First-principles data

At the r2SCAN+U level, TiV(PO4)2 (space group P1) shows an occupation n_2p per O atom of 5.0 and an oxygen 2p band centre (filled states only, valence band top at zero) of -5.51 eV.

According to r2SCAN+rVV10, RbSnSeS2 (space group P-1) has an occupation n_4p per Rb atom of 6.0, a rubidium 4p band centre (filled states only, valence band top at zero) of -10.45 eV, an occupation n_5s per Sn atom of 1.2, a tin 5s band centre (filled states only, valence band top at zero) of -7.92 eV, an occupation n_5p per Sn atom of 2.0 and an occupation n_4p per Se atom of 4.7.

According to r2SCAN meta-GGA, RhPt2Ga8 (space group C2/m) has an occupation n_4d per Rh atom of 8.4, a mean energy of the filled rhodium 4d states measured from the Fermi level of -2.85 eV, an occupation n_5d per Pt atom of 8.9, a mean energy of the filled platinum 5d states measured from the Fermi level of -4.09 eV, an occupation n_4s per Ga atom of 1.1 and a mean energy of the filled gallium 4s states measured from the Fermi level of -6.39 eV.

According to r2SCAN meta-GGA, LaZn2In2 (space group I4/mmm) has an occupation n_5s per In atom of 1.2, a mean energy of the filled indium 5s states measured from the Fermi level of -5.77 eV, an occupation n_5p per In atom of 2.6 and a mean energy of the filled indium 5p states measured from the Fermi level of -2.94 eV.

At the r2SCAN meta-GGA level, Ag3Zn4In (space group Pmma) shows an occupation n_5p per In atom of 3.3 and a mean energy of the filled indium 5p states measured from the Fermi level of -3.69 eV.

According to r2SCAN+U, KTlCu2F6 (space group I422) has an occupation n_3p per K atom of 6.0, a potassium 3p band centre (filled states only, valence band top at zero) of -11.43 eV, an occupation n_6s per Tl atom of 1.9, a thallium 6s band centre (filled states only, valence band top at zero) of -1.93 eV, an occupation n_6p per Tl atom of 0.4 and a thallium 6p band centre (filled states only, valence band top at zero) of -3.56 eV.

At the r2SCAN+rVV10 level, AgSnAsSe3 (space group P2_1/m) shows an occupation n_4d per Ag atom of 9.8, a silver 4d band centre (filled states only, valence band top at zero) of -4.14 eV, an occupation n_5s per Sn atom of 1.9, a tin 5s band centre (filled states only, valence band top at zero) of -5.86 eV, an occupation n_5p per Sn atom of 1.8 and an occupation n_4s per As atom of 1.9.

According to r2SCAN meta-GGA, La2Pt3Ge (space group Pmm2) has an occupation n_5d per La atom of 2.0, a mean energy of the filled lanthanum 5d states measured from the Fermi level of -2.98 eV, an occupation n_4f per La atom of 0.2, a mean energy of the filled lanthanum 4f states measured from the Fermi level of -2.26 eV, an occupation n_5d per Pt atom of 9.0 and a mean energy of the filled platinum 5d states measured from the Fermi level of -3.31 eV.

According to r2SCAN meta-GGA, NbSb3O8 (space group Pc) has an occupation n_4d per Nb atom of 2.5, a niobium 4d band centre (filled states only, valence band top at zero) of -4.12 eV, an occupation n_5s per Sb atom of 1.3, an antimony 5s band centre (filled states only, valence band top at zero) of -6.38 eV, an occupation n_5p per Sb atom of 1.3 and an antimony 5p band centre (filled states only, valence band top at zero) of -4.13 eV.

At the r2SCAN meta-GGA level, Y2Ir2Ga (space group C2/c) shows an occupation n_4d per Y atom of 2.0, a mean energy of the filled yttrium 4d states measured from the Fermi level of -2.81 eV, an occupation n_5d per Ir atom of 8.1, a mean energy of the filled iridium 5d states measured from the Fermi level of -2.86 eV, an occupation n_4s per Ga atom of 1.2 and a mean energy of the filled gallium 4s states measured from the Fermi level of -7.13 eV.

According to r2SCAN meta-GGA, SrMnN2 (space group Cmce) has an occupation n_3d per Mn atom of 5.2, a manganese 3d band centre (filled states only, valence band top at zero) of -3.72 eV, an occupation n_2p per N atom of 4.3 and a nitrogen 2p band centre (filled states only, valence band top at zero) of -4.10 eV.

According to r2SCAN meta-GGA, In2GaF5 (space group P4/mmm) has an occupation n_4p per Ga atom of 0.6, a gallium 4p band centre (filled states only, valence band top at zero) of -5.30 eV, an occupation n_2p per F atom of 5.6 and a fluorine 2p band centre (filled states only, valence band top at zero) of -3.90 eV.

At the r2SCAN meta-GGA level, ZrNbIn2 (space group P4/mmm) shows an occupation n_4d per Zr atom of 3.1, a mean energy of the filled zirconium 4d states measured from the Fermi level of -1.84 eV, an occupation n_4d per Nb atom of 4.3, a mean energy of the filled niobium 4d states measured from the Fermi level of -1.69 eV, an occupation n_5s per In atom of 1.0 and a mean energy of the filled indium 5s states measured from the Fermi level of -6.44 eV.

According to r2SCAN meta-GGA, ZrNbNi6 (space group P-6m2) has an occupation n_4d per Zr atom of 3.3, a mean energy of the filled zirconium 4d states measured from the Fermi level of -3.30 eV, an occupation n_4d per Nb atom of 4.4, a mean energy of the filled niobium 4d states measured from the Fermi level of -3.35 eV, an occupation n_3d per Ni atom of 8.8 and a mean energy of the filled nickel 3d states measured from the Fermi level of -2.32 eV.

At the r2SCAN meta-GGA level, CsClO2 (space group Cmcm) shows an occupation n_5p per Cs atom of 6.0, a cesium 5p band centre (filled states only, valence band top at zero) of -7.84 eV, an occupation n_3p per Cl atom of 3.5, a chlorine 3p band centre (filled states only, valence band top at zero) of -6.09 eV, an occupation n_2p per O atom of 4.7 and an oxygen 2p band centre (filled states only, valence band top at zero) of -3.67 eV.

At the r2SCAN meta-GGA level, Cs3GdSb2O6 (space group P-3m1) shows an occupation n_5p per Cs atom of 5.9, a cesium 5p band centre (filled states only, valence band top at zero) of -7.45 eV, an occupation n_5d per Gd atom of 1.3, a gadolinium 5d band centre (filled states only, valence band top at zero) of -2.94 eV, an occupation n_4f per Gd atom of 7.1 and a gadolinium 4f band centre (filled states only, valence band top at zero) of -2.90 eV.

At the r2SCAN meta-GGA level, LaNi5In7 (space group Imm2) shows an occupation n_5s per In atom of 1.1, a mean energy of the filled indium 5s states measured from the Fermi level of -5.92 eV, an occupation n_5p per In atom of 2.2 and a mean energy of the filled indium 5p states measured from the Fermi level of -3.51 eV.

According to r2SCAN+rVV10, Ag2BiAsTe4 (space group P2/m) has an occupation n_4d per Ag atom of 9.9, a mean energy of the filled silver 4d states measured from the Fermi level of -4.31 eV, an occupation n_6s per Bi atom of 2.0, a mean energy of the filled bismuth 6s states measured from the Fermi level of -10.96 eV, an occupation n_6p per Bi atom of 2.6 and a mean energy of the filled bismuth 6p states measured from the Fermi level of -3.97 eV.

At the r2SCAN meta-GGA level, Sc2Rh5Ga (space group Pbam) shows an occupation n_3d per Sc atom of 1.8, a mean energy of the filled scandium 3d states measured from the Fermi level of -2.47 eV, an occupation n_4d per Rh atom of 8.3, a mean energy of the filled rhodium 4d states measured from the Fermi level of -2.37 eV, an occupation n_4s per Ga atom of 1.1 and a mean energy of the filled gallium 4s states measured from the Fermi level of -7.12 eV.

At the r2SCAN meta-GGA level, RaUSi2O8 (space group Cmcm) shows an occupation n_6d per U atom of 1.7, a uranium 6d band centre (filled states only, valence band top at zero) of -3.09 eV, an occupation n_5f per U atom of 2.6, a uranium 5f band centre (filled states only, valence band top at zero) of -1.48 eV, an occupation n_3p per Si atom of 0.9 and a silicon 3p band centre (filled states only, valence band top at zero) of -4.34 eV.

According to r2SCAN meta-GGA, SrCa4Pd2 (space group P2_1/m) has an occupation n_4d per Pd atom of 9.7 and a mean energy of the filled palladium 4d states measured from the Fermi level of -2.91 eV.

According to r2SCAN meta-GGA, Cu5P (space group Cmmm) has an occupation n_3d per Cu atom of 9.7, a mean energy of the filled copper 3d states measured from the Fermi level of -3.18 eV, an occupation n_3p per P atom of 4.1 and a mean energy of the filled phosphorus 3p states measured from the Fermi level of -4.76 eV.

At the r2SCAN meta-GGA level, SrSn(PO4)2 (space group C2/c) shows an occupation n_2p per O atom of 5.1 and an oxygen 2p band centre (filled states only, valence band top at zero) of -2.63 eV.

According to r2SCAN meta-GGA, NbV8Mo3 (space group P3m1) has an occupation n_4d per Nb atom of 4.2, a mean energy of the filled niobium 4d states measured from the Fermi level of -2.00 eV, an occupation n_3d per V atom of 4.0, a mean energy of the filled vanadium 3d states measured from the Fermi level of -1.71 eV, an occupation n_4d per Mo atom of 5.2 and a mean energy of the filled molybdenum 4d states measured from the Fermi level of -2.18 eV.